We ran DFT-LDA on Al2As3Ga (space group P3m1) (-0.8% [1-100] uniaxial strain) and found that its CBM effective mass is 0.08 m₀.
When Mg2Cd2Zn3O7 (space group R3m) (+2.4% biaxial strain in the (0001) plane) is calculated with GGA-PBE (remark: doubtful: the gap is so narrow that the bands may be inverted), the CBM effective mass is 0.13 m₀.